crystal & symmetry & case & functional & remark & result \\
\hline
tetragonal BaTiO$_{3}$(001) film (space group P4mm) between two short-circuited RuO$_{2}$-terminated SrRuO$_{3}$(001) electrodes & - & 17 cation planes thick, ending in BaO, cubic perovskite SrRuO3 strained to fit the film, abrupt single-domain model, with La in place of all the outermost cations at its top interface, polarized away from the top interface, planes counted from the interface that the polarization points away from & r2SCAN+rVV10 & not checked against measurements & plane-resolved DOS at E = E$_{F}$ in cation plane no. 13 2.2e-05 per eV per cation; plane-resolved DOS at E = E$_{F}$ in cation plane no. 14 0.0037 per eV per cation; plane-resolved DOS at E = E$_{F}$ in cation plane no. 15 0.00081 per eV per cation; plane-resolved DOS at E = E$_{F}$ in cation plane no. 16 0.056 per eV per cation; plane-resolved DOS at E = E$_{F}$ in cation plane no. 17 0.026 per eV per cation \\
adlayer of cod on Si-terminated IrSi(011) (axes b < a < c) & - & 1.57 nm² cell, cod: 1,5-cyclooctadiene & RPBE//rev-vdW-DF2 & not checked against measurements; at best metastable in rev-vdW-DF2; a forced packing, past saturation & average adsorption energy per adsorbate at a coverage of 5.1 nm⁻² (negative if bound) 4.17 eV \\
bare C54-phase TiSi$_{2}$(001) & - & Cl atom (bonded to Ti and Si of the surface) of reacted Si2Cl6 (split into Cl2Si2 (on Si and Ti), 3 × Cl (on Ti) and Cl (on Si and Ti)), 0.64 nm⁻² coverage & r2SCAN+rVV10 & the thin slab distorts; the surface is metastable, as it has a lower form; other products may be lower & interatomic distance of the Cl-Ti bond (adsorbate to substrate) 2.47 angstrom; interatomic distance of the Cl-Si bond (adsorbate to substrate) 2.51 angstrom; perpendicular height above the outermost heavy atom of the adsorbate-free substrate 2.0 angstrom \\
β-Ga$_{2}$O$_{3}$ & C2/m & Cr-on-Ga substitution, at the Ga site with 4 O neighbors (average distance 1.84 Å), spin moment 0 μB in the +3 charge state and 1 μB in the +2 charge state & hybrid DFT (HSE06) & such values missed their lab check & emission linewidth at 0 K for electron capture by the +3 charge state 0.57 eV \\
dissociation of Te(SiH$_{3}$)Cl⁻ into Te(SiH$_{3}$)⁻ and Cl in the gas phase & - & - & ωB97M-V//ωB97X-D3(BJ) & not checked against measurements & energy change on dissociation at 0 K 2.06 eV \\
gas-phase dissociative ionization e⁻ + AlH2(NMe2) → AlH(NMe2) + H⁺ + 2 e⁻ & - & - & B2GP-PLYP-D3(BJ)//ωB97X-D3(BJ) & not checked against measurements & reaction threshold energy from thermochemistry at 0 K 17.15 eV \\
Be in place of Al at the 180° domain wall on (10-10) in wurtzite AlN & - & the zigzag inversion boundary IDB*, charge -1, one defect per 185 Å² of wall, wall moving held flat & PBEsol on r2SCAN+rVV10 geometries & not checked against measurements; uncorrected for its images' field, which can attract the wall & barrier to the wall stepping through the defect in the more favourable direction 5.060 eV; energy barrier for the domain wall to step through the defect in the harder direction 5.235 eV; E$_{a}$ for domain-wall motion past the defect (overall, easy direction) 5.739 eV; overall energy barrier for the domain wall to pass the defect, harder direction 5.739 eV \\
α-cristobalite SiO$_{2}$(101) at a single-silanol coverage of 4.9 groups/nm² & - & etch step (*O)3HfF + H2O(g) → (*O)2HfF(OH)···*OH (H2O adding across the Hf-O back bond; Hf in place of the reacting Si atom), A$_{cell}$ = 1.63 nm² & r2SCAN+rVV10 & - & Δμ$_{z}$ per cell (surface with adsorbed products − initial surface, z pointing out of the surface) 0.07 e Å \\
a-InGaZnO$_{4}$ model prepared by cooling at 3 K/ps & - & Zn atom (bonded to 4 O; 2.71 Å from the defect) at interstitial H (charge +1; as a hydroxyl; nearest metals Ga at 2.4 Å, In at 2.6 Å, Zn at 2.7 Å, Zn at 2.7 Å and Ga at 2.9 Å) & HSE06 on r2SCAN geometries & such values missed their lab check; a learned potential made the glass & ⁶⁷Zn quadrupolar coupling constant C_Q 16.5 MHz \\
bare TiN(100) & - & reaction [C2H2N3]* + Ru(EtCp)2 → EtCp* + [C2H2N3]Ru(EtCp)* (Ru(EtCp)2 = bis(ethylcyclopentadienyl)ruthenium) at a full inhibitor layer of 1,2,4-triazole (bound by triazole → C2H2N3* + ½ H2; 5.6 per nm²), 1.78 nm² cell & rev-vdW-DF2//r2SCAN+rVV10 & not checked against measurements; from a constrained structure, not a true saddle & TS energy relative to separated reactants 8.30 eV; transition-state energy relative to the adsorbed state 9.24 eV \\
Ca-substituted polar orthorhombic ZrO$_{2}$ with Ca on 3.12% of cation sites and 1.56% of the O sites vacant to compensate it & - & (001) film, 0% biaxial strain, Zr$_{31}$CaO$_{63}$ SQS cell, homogeneous polarization switching via the tetragonal phase & HSE06 on r2SCAN+rVV10 geometries & not checked against measurements & energy barrier to polarisation reversal, ΔE$_{b}$ 31.5 meV per formula unit \\
aqueous conversion of [WO2(C2H4O2)2(OH)2] (distorted octahedral, singlet, ligand bound by 2 carboxyl O, protonated at carboxyl O ×2) to [WO(C2H3O2)(C2H4O2)(OH)3] (octahedral, singlet, ligand bound by 2 carboxyl O, protonated at carboxyl O) & - & balanced by liquid water; ligand, in any protonation state: acetate & ωB97M-V/SMD//B3LYP-D4 with no outer waters & not checked against measurements & ΔG° at 25 °C 11.3 kJ mol⁻¹ \\
metal–ferroelectric–metal stack (P4mm PbTiO$_{3}$ (001) film, RhAl (001) electrodes with Rh termination, short-circuited) & - & 17-cation-layer film, PbO termination, CsCl-structured RhAl strained to the film lattice, abrupt monodomain model & PBEsol with a finer k-mesh on r2SCAN+rVV10 geometries & the same calculation in HSE06 missed its lab check; the electrode is strained by up to 7.8% & electron Schottky barrier height with polarization pointing away from the interface 0.75 eV; electron barrier height for polarization directed toward the interface 0.49 eV; p-type Schottky barrier with polarisation pointing away from the interface 0.95 eV; Φ$_{p}$ (P pointing toward the interface) 1.20 eV \\
isolated neutral Ti–Zn atom pair & - & lowest potential curve found, separated-atom asymptote set to zero & scalar-relativistic PBE0 & not checked against measurements & interaction energy at a separation of 0.5 Å 1149.0 eV; interaction energy at a separation of 0.6 Å 603.8 eV; interaction energy at a separation of 0.7 Å 344.9 eV; interaction energy at a separation of 0.8 Å 210.8 eV; interaction energy at a separation of 0.9 Å 133.7 eV; interaction energy at a separation of 1 Å 85.84 eV \\
gas-phase reaction Rh(CH2CHCH2)(CO)2 → Rh(CO)2 + CH2CHCH2 & - & - & RPBE//PBE0-D3(BJ) & not checked against measurements & molar enthalpy of reaction at 298 K 265.4 kJ mol⁻¹ \\
wurtzite AlN with a nitrogen vacancy at a 180° domain wall on the (21$\bar{3}$0) plane & - & IDB* wall with kinks 2½ cells apart that move as it steps, under +4% biaxial strain transverse to the polar axis, one defect of charge +1 per 83 Å² of wall & PBEsol on r2SCAN+rVV10 geometries & not checked against measurements; uncorrected for its images' field, which can attract the wall & barrier to the wall stepping through the defect in the more favourable direction 0.315 eV; energy barrier for the domain wall to step through the defect in the harder direction 0.317 eV; E$_{a}$ for domain-wall motion past the defect (overall, easy direction) 0.723 eV; overall energy barrier for the domain wall to pass the defect, harder direction 0.739 eV \\